reaction SiHN(CH3)2* → N(CH3)2* + SiH* on Si/Ti-terminated C54-TiSi2(131) (axes a < b < c) by optB88-vdW//rev-vdW-DF2 (remark: the same calculation in rev-vdW-DF2 missed its lab check) -> transition-state energy relative to the adsorbed reactant 0.24 eV
α-titanium [P6_3/mmc], Si_Ti defect by RPBE (remark: the same calculation in PBEsol missed its lab check) -> V_rel -7.4 Å³, rate of change of formation energy with (001) in-plane biaxial tensile strain 60 meV/%, strain coefficient of the formation energy for uniaxial stress along [100], tension positive 18 meV/%
one additional O atom incorporated in an amorphous Ru72B28 matrix, single cell, lowest-energy site, Ru neighbors at 1.98, 1.98, 2.01 and 2.02 Å by DFT-r2SCAN (remark: a learned potential made the glass) -> oxygen vibrational wavenumber in the fixed host (lowest of three modes) 456 cm⁻¹, rigid-host ν_vib(O) for the middle of the three modes 569 cm⁻¹, frequency of the highest of three localized O vibrations with the host held fixed 582 cm⁻¹
CH3CH2CHC(ads) → CH3CHCHC(ads) + H(ads) on the Ru(10-15) surface by r2SCAN+rVV10//rev-vdW-DF2 (remark: not checked against measurements) -> reaction energy for separately adsorbed reactants and products -0.67 eV
gas-phase electron-impact dissociative ionization GeCl2I + e⁻ → I⁺ + GeCl2 + 2e⁻ by CCSD(T)//ωB97X-D3(BJ) (remark: not checked against measurements) -> 0 K thermochemical threshold energy 10.97 eV
the gas-phase insertion AlH(CH3)2 + SiF2 → AlH(SiF2CH3)(CH3) by ωB97X-D3(BJ) -> Δ_rS(298 K, 1 bar) -149.4 J/(mol K), zero-point energy difference (products minus reactants) 10.1 kJ/mol
amorphous HfO2 surface with an OH density of 6.7 nm⁻², BCl3 adsorbed, 10 Pa gas pressure, 1.19 nm² cell by transition-state theory on optB88-vdW//r2SCAN+rVV10 (remark: not checked against measurements; includes a surface proton's move; one patch of a glass that a learned potential made) -> log10 θ_mol,eq (fractional, non-reactive) at 250 °C 0.0
rutile TiO2 with 1 Ti replaced by Ca and 2 O by F in a supercell of 8 formula units, lowest-energy configuration found, relaxed to zero stress, space group P1, parent rutile axes with a ≤ b by PBEsol on r2SCAN+rVV10 geometries (remark: not checked against measurements) -> mean Born effective charge Z*_aa of Ca 2.64 e, site-averaged b-axis Born effective charge of calcium 2.59 e, ⟨Z*_cc⟩ of Ca 2.90 e, mean Born effective charge Z*_aa of Ti 5.65 e, site-averaged b-axis Born effective charge of titanium 5.49 e, ⟨Z*_cc⟩ of Ti 6.63 e
clean copper (100) surface, ordered monolayer of the phosphonic acid C4H11O3P (R-PO(OH)2 → RPO3* + H2, R = butyl), 1-molecule cell, 3.94 molecules/nm² by optB88-vdW on rev-vdW-DF2 geometries (remark: this kind of calculation missed its lab check; such changes were mostly too negative; noisy by about 0.05 eV) -> work function difference (coated minus uncoated) -0.04 eV
Si(110) surface with its remaining dangling bonds terminated by H, reaction SnH3* → SnH* + H2(g) (elimination from an adsorbed fragment; the group's H leaves with one of its own H atoms) at two bonded surface atoms (Ge-SnH3 and Ge-H), surface cell area 1.25 nm² by RPBE//r2SCAN+rVV10 (remark: not checked against measurements; the surface rearranged as it relaxed) -> net reaction energy to the desorbed, separated products 0.27 eV, ΔE_r to the adsorbed product state, prior to desorption 0.30 eV, energy cost of desorbing the gaseous product from the surface -0.03 eV
α-quartz silica [P3_221], As_Si–H_i center, total magnetization (μB): 1 for q = +1, 0 for q = 0, metastable minimum for q = +1 by DFT-HSE06 (remark: it has rearranged away from the named sites; one charge is never the lowest (negative U); such barriers missed their lab check, and real ones can be far lower) -> Marcus hole-capture barrier, q = 0 0.00 eV
an intermediate of the gas-phase ligand exchange MoOF4 + AlCl3 → MoOClF3 + AlCl2F, singlet, with both the old and the new bonds by ωB97X-D3(BJ) -> d(Al–F) for the bond formed by the reaction 1.74 angstrom, Mayer bond order of the new Al–F bond made by the reaction 0.73
fcc Ca [Fm-3m] by DFT-PBEsol (remark: not checked against measurements) -> ρ₀ × λ, isotropic constant electron mean free path 12.6 ×10⁻¹⁶ Ω m²
Al_In defect near the interface between amorphous HfO2 and the amorphous In3GaZn2O8 beneath it, at a depth of 1.5 Å in amorphous In3GaZn2O8 from interface 1 by DFT-HSE06 (remark: one site in one model; a metastable level; includes a wider rearrangement of the stack; this method missed its lab check) -> thermodynamic transition level ε(+2/+1) relative to the valence band maximum of amorphous In3GaZn2O8 1.18 eV
cubic tungsten [Im-3m], free-standing 0.9 nm thick (110) film, thickness of 4 atomic planes by PBEsol on rescaled r2SCAN geometries (remark: not checked against measurements) -> energy ΔE above the bulk crystalline phase (T = 0 K) 0.785 eV per atom, excess energy per unit nominal surface area at 0 K 3.57 J m⁻²
amorphous 4:2:3 indium-gallium-zinc oxide, O atom (bonded to 2 In and 1 Zn at 1.86 to 2.05 Å), quenched sample no. 6, free of defects by r2SCAN with semicore states (remark: such values missed their lab check; a learned potential made the glass) -> ¹⁷O quadrupole coupling constant (C_Q) 5.51 MHz
amorphous Al2O3 between Mo(110) electrodes with 6.2 more O per nm², O atom (bonded to 2 Al at 1.70 to 1.85 Å and 1 Mg at 1.98 Å; bonded to the added Mg; 3.3 Å into the amorphous Al2O3 from the electrode's outer plane) at Mg on Al's site (2.5 Å into the amorphous Al2O3 from the electrode's outer plane) in a stack by PBEsol ΔSCF on r2SCAN geometries (remark: atoms' shifts narrowly missed their lab check; one small model of the interface; the stack has a lower, rebuilt form) -> O 1s binding energy shift with respect to the same atom without the defect -0.78 eV, initial-state contribution to the O 1s core-level shift relative to the same atom without the defect -0.80 eV, O 1s chemical shift due to final-state effects, relative to the same atom in the defect-free system 0.02 eV
amorphous In-Ga-Zn oxide (In:Ga:Zn = 2:3:1), O atom (bonded to 2 Ga and 1 Zn; 2.67 Å from the defect) at an O vacancy holding one H (charge -1; as H on metal; the missing O was bonded to 1 In and 2 Ga; nearest metals Ga at 1.8 Å, Ga at 1.8 Å, In at 2.1 Å, Ga at 3.6 Å and Ga at 3.6 Å) by HSE06 on r2SCAN geometries (remark: such values missed their lab check; a learned potential made the glass; it may ionize in a larger cell; metals trap two of the electrons, and in HSE06 such forms are almost never as stable as charge +1) -> ¹⁷O quadrupole coupling constant (C_Q) 5.96 MHz
OH-terminated amorphous InGaZnO4 (6.9 OH nm⁻²), surface Ga atom (bonded to 5 O; 4.4 Å below the adsorbate-free surface's top heavy atom) beside intact adsorbed AlMe2Cl, at a coverage of 0.86/nm² by r2SCAN ΔSCF on r2SCAN+rVV10 geometries (remark: its lab check passed, but had no case like this; one small patch, and a learned potential made the glass; the surface is metastable, as it has a lower form; its calibration, in a metal, may not carry over; a bond of the surface opens) -> E_B(Ga 2p3/2) (adsorbate-free surface E_vac = 0, calibrated to one experimental line) 1122.01 eV
electron-impact ion-pair formation from gas-phase SrCl2 giving SrCl⁺ and Cl⁻ by ωB97M-V//ωB97X-D3(BJ) (remark: not checked against measurements) -> 0 K thermochemical threshold energy 6.87 eV
monoclinic zirconium dioxide [P2_1/c], F_O–H_i center, lowest-energy structure taken separately for each charge by DFT-HSE06 (remark: the pair may not be bound; not checked against measurements) -> E(2+/0) - E_VBM 3.79 eV, pressure dependence of the (+2/0) level above E_V, d(E_T − E_V)/dP -1 meV/GPa, pressure coefficient of the depth of the (+2/0) charge transition level below the conduction band edge -3 meV/GPa
reaction Al(N(CH3)2)(dmap)* → Al(N(CH3)2)* + dmap* on Al-terminated θ-CuAl2(001), dmap: 1-dimethylamino-2-propoxide by harmonic transition-state theory on r2SCAN+rVV10//rev-vdW-DF2 (remark: the same calculation in rev-vdW-DF2 missed its lab check on barriers) -> log10 of the forward rate constant in s⁻¹ at 200 °C -4.7, log10 of the forward rate constant in s⁻¹ at 300 °C -1.5, log10 of the forward rate constant in s⁻¹ at 400 °C 0.7, log10 k_b (s⁻¹ per site, unit coverages) at 300 °C -2.4
tetragonal (P42/nmc) HfO2 with Ba on 3.12% of the cation sites and compensating vacancies on 1.56% of the O sites, clamped to the polar phase's (111) plane at +1% biaxial strain, in its own lowest orientation, one quasi-random Hf31BaO63 cell by DFT (LDA) (remark: not checked against measurements; the tetragonal cell is distorted, and is tetragonal only on average) -> ε_∞ (mean) 5.17
the gas-phase reaction SiMe3(NMe2) + NH3 → SiMe2(NH2)(NMe2) + CH4 by transition-state theory on r2SCAN-D4//PBE0-D3(BJ) (remark: not checked against measurements; the barrier from the reactants' complex may be much higher) -> log10 k_eff (s⁻¹) per molecule at 100 Pa co-reactant pressure and 200 °C -20.2, log10 k_eff (s⁻¹) per molecule at 100 Pa co-reactant pressure and 300 °C -16.3, log10 k_eff (s⁻¹) per molecule at 100 Pa co-reactant pressure and 400 °C -13.6